When an O atom (bonded to 1 In, 2 Ga and 1 Zn; 2.61 Å from the defect) at an O vacancy holding two H (charge +2; as one H on metal and a hydroxyl; the missing O was bonded to 3 In and 1 Zn; nearest metals In at 2.1 Å, In at 2.1 Å, In at 2.6 Å, Zn at 2.7 Å and Ga at 3.2 Å) in non-crystalline InGaZnO4 formed by cooling at 3 kelvin per picosecond is calculated with HSE06 on r2SCAN geometries (remark: such values missed their lab check; a learned potential made the glass), the electric quadrupole coupling constant C_Q of the O-17 nucleus is 1.95 MHz.